Q: What does DFT-PBE give for a Ge substitutional on Ga in LiPdGa2 (Fm-3m) (on 1 of 16 sublattice sites)?
A: The density of states within about 0.4 eV of the Fermi level is 0.266 states/eV per atom.

Q: What does HSE06@PBE give for the (11-20) surface plane of wurtzite boron phosphide (film thickness 8.0 Å)?
A: The ionization energy is 6.1 eV.